First-principles data

## RhCu3Al6 (P3m1), Ga substituting for Al (site 1 of 6), 1 in 18
OFR2 results
density of states within about 0.4 eV of the Fermi level: 0.193 states/eV per atom

## CaY5Se6 (C2/m)
r2SCAN meta-GGA results
density of states within about 0.4 eV of the Fermi level: 0.425 states/eV per atom

## HoPtSi (Pnma, orthorhombic)
HSE06 hybrid DFT results
density of states within about 0.4 eV of the Fermi level: 0.328 states/eV per atom
spin polarisation near the Fermi level: -5.54 %
largest spin moment on one atom: 4.042 μB

## Sn3Ge2Se10 (P-3m1), neutral Ge-on-Se antisite (site 5 of 5), 45-atom cell
HISS results
density of states within about 0.4 eV of the Fermi level: 0.171 states/eV per atom

## CaIr2Sn2 (P4/nmm, tetragonal)
r2SCAN+SOC results
density of states within about 0.4 eV of the Fermi level: 0.450 states/eV per atom

## Sr3Ag3Zn7Ga (P1, triclinic), two solute atoms far from each other
r2SCAN+SOC results
density of states within about 0.4 eV of the Fermi level: 0.415 states/eV per atom

## Hf3TiSe6Te2 (P2/m), S substituting for Te, 1 in 4
OFR2 results
remark: doubtful: the cells may differ in a second way, such as a distortion that only some of them made, so their differences needn't come from the stated change
density of states within about 0.4 eV of the Fermi level: 0.233 states/eV per atom

## Hf2NbAl (Cmcm), neutral Nb-on-Hf antisite, 32-atom cell
SOGGA11 results
density of states within about 0.4 eV of the Fermi level: 0.928 states/eV per atom

## LaPd2GaGe (P4/nmm, tetragonal)
HSE06 hybrid DFT results
density of states within about 0.4 eV of the Fermi level: 0.546 states/eV per atom

## Ba2CuGe3 (Fmmm, orthorhombic), neutral barium vacancy (next to 2 Cu and 10 Ge), 24-atom supercell
HSE12s results
density of states within about 0.4 eV of the Fermi level: 0.346 states/eV per atom

## Co3LiGa2 (P4/mmm, tetragonal)
r2SCAN meta-GGA results
remark: doubtful
density of states within about 0.4 eV of the Fermi level: 0.569 states/eV per atom
spin polarisation near the Fermi level: -41.93 %
shear modulus (Hill average): 42.25 GPa
Young's modulus (Hill average): 114.5 GPa
elastic constant C11: 139.4 GPa
elastic constant C12: 133.6 GPa

## Hf2ZrTaS8 (Cm, monoclinic), substitutional arsenic on the sulfur site (site 6 of 8), substituted fraction x = 1/16
optB88-vdW results
density of states within about 0.4 eV of the Fermi level: 0.230 states/eV per atom

## Co2ZrSi2 (I4/mmm, tetragonal), substitutional vanadium on the zirconium site, substituted fraction x = 1/5
DFT (PBEsol) results
density of states within about 0.4 eV of the Fermi level: 0.607 states/eV per atom
spin polarisation near the Fermi level: 4.22 %
net spin moment of the cell: 0.838 μB
largest spin moment on one atom: 0.869 μB

## W3Mo8 (C2/m, monoclinic), substitutional rhenium on the molybdenum site (site 4 of 4), substituted fraction x = 1/24
r2SCAN-L results
density of states within about 0.4 eV of the Fermi level: 0.613 states/eV per atom

## MgRh6SiAs3 (P-6m2, hexagonal)
HSE06 hybrid DFT results
density of states within about 0.4 eV of the Fermi level: 0.318 states/eV per atom
shear modulus (Hill average): 74.81 GPa
Young's modulus (Hill average): 200.6 GPa
elastic constant C11: 333.8 GPa
elastic constant C12: 150.4 GPa
elastic constant C13: 162.9 GPa

## Ba2Au4Ga3Sb (C222, orthorhombic), substitutional lanthanum on the barium site, substituted fraction x = 1/6
TM results
density of states within about 0.4 eV of the Fermi level: 0.507 states/eV per atom